First-principles data

When substitutional antimony on the selenium site (SbSe) in a sheet of In₂S₂Se (x_Sb = 25%) is calculated with LAK (remark: doubtful), the work function Φ is 6.20 eV. We ran r²SCAN on PdNi2Ge4 (R-3m) and found that its lattice parameter along the a axis is 3.809 Å and its lattice parameter c is 25.39 Å.